Computed values

barium cadmium oxide BaCdO₂ (space group P3₁21)
functional: PBEsol0
calculated smallest direct gap: 3.742 eV
shear modulus (Hill average): 20.08 GPa
Young's modulus (Hill average): 55.72 GPa
elastic constant C11: 117.0 GPa
elastic constant C12: 81.56 GPa
elastic constant C13: 61.54 GPa

manganese zinc gallium germanide Mn₂ZnGaGe₂ (space group Cmcm)
functional: r2SCAN
net magnetic moment: 0.8 μB/atom